Computed values

With PBE, we obtain for hexagonal Cu3Te2Se (P-6m2) (remark: doubtful: it includes the strain energy of another functional's geometry) a formation energy of 0.02 eV per atom.